Simulation summary

Formula; Case; Theory; Mean Born effective charge of La [e]; Mean Born effective charge of Zr [e]; Mean Born effective charge of Ta [e]; Mean Born effective charge of O [e]
(La, Ta) co-doped monoclinic ZrO₂ (P21/c) with 12.5% La and 12.5% Ta on the cation sites; no applied stress, one SQS realization with cell contents Zr₂₄La₄Ta₄O₆₄; r²SCAN+rVV10; 4.32; 5.34; 6.35; -2.67